DFT results

[r2SCAN meta-GGA] amorphous ternary oxide containing gallium and zinc in a mole ratio of 5 to 1, Ga atom (bonded to 4 O; 2.73 Å from the defect) at interstitial H (charge +1; as a hydroxyl; nearest metals Ga at 2.3 Å, Zn at 2.3 Å, Ga at 2.7 Å, Ga at 3.0 Å and Ga at 3.6 Å) (remark: such values missed their lab check; a learned potential made the glass): quadrupole coupling C_Q of ⁷¹Ga = 10.6 MHz, field-gradient asymmetry η = 0.44